Computed values

Formula & Symmetry & System & Method & Remark & Width-normalised ballistic conductance for a chemical potential shift of -0.2 eV [G₀/nm] & Width-normalised ballistic conductance for a chemical potential shift of -0.1 eV [G₀/nm] & Width-normalised ballistic conductance for a chemical potential shift of +0.1 eV [G₀/nm] & Width-normalised ballistic conductance for a chemical potential shift of +0.2 eV [G₀/nm] \\
\hline
tetragonal MoSi₂ & I4/mmm, tetragonal & substrate-free layer, 1.81 nm thick, parallel to the (110) plane, 8 atomic layers, with 5.6 O atoms/nm² adsorbed in an ordered layer on the top face, 300 K, current along [1-10] & RPBE on rescaled r2SCAN geometries & not checked against measurements & 5.03 & 4.39 & 6.87 & 6.56 \\